Computed values

Formula  Symmetry  System  Theory  Calculated VBM–CBM gap [eV]
MgZr3N  Pmmm  external pressure of 12 GPa  MS2  0.00
ZnAg3  Pm-3m  -  HSEsol  0.00
YSc2InN4  I4/mmm  +2% uniaxial strain along [110], other dimensions held  GW (G₀W₀@PBEsol)  1.64
ordered Mg0.75Cd0.25O  Pmmm  -0.75% [100] uniaxial strain  HSE06  3.50